Calculated properties

Ca2MnO4 (dicalcium manganate), (010) surface slab, film thickness ~14 Å, plane indexed on the ordered lattice, Pb replacing the outermost Ca atoms / DFT (PBEsol) / calculated band gap: 0.87 eV
orthorhombic Sr2MgSb2 (space group Cmc2_1) / DFT-LDA / calculated band gap: 0.83 eV
orthorhombic ordered Ga0.5Al0.5N (space group Pca2_1), (100) face, 5.4 Å thick / HSE06@PBE / calculated band gap: 3.41 eV
NbMo2 (space group I4/mmm), (001) surface, 14.3 Å film / optPBE-vdW / calculated band gap: 0.00 eV
trigonal CuGaTe2 (copper gallium telluride) (space group P3m1), (11-20) face, 4.2 Å thick / DFT-LDA / calculated band gap: 1.79 eV [experimental value: bulk CuGaTe2 (chalcopyrite, I-42d): band gap 1.2 eV (300 K)]
trigonal VSn3Se8 (space group P-3m1) / PBEsol+DMFT / calculated band gap: 0.00 eV
BeZn4Te5 (space group I-4) / r2SCAN meta-GGA / calculated band gap: 2.22 eV
MgTi2Ir2, (101) film, about 11 Å thick (on the ordered crystal's own axes) / DFT (PBEsol) / calculated band gap: 0.00 eV